First-principles data

formula & functional & remark & ΔEel for the reaction [eV] & reaction free energy at 200 °C with each gas at 1 bar [eV] & reaction free energy at 300 °C with each gas at 1 bar [eV] & reaction free energy at 400 °C with each gas at 1 bar [eV] \\
\hline
the reaction Ni(CH2CHCH2)2(g) + 2 SiH4(g) → NiSi2(s) + 2 CH3CHCH2(g) + 3 H2(g) & rev-vdW-DF2 & this method missed its lab check, putting depositions too far uphill & -3.09 & -4.19 & -4.44 & -4.69 \\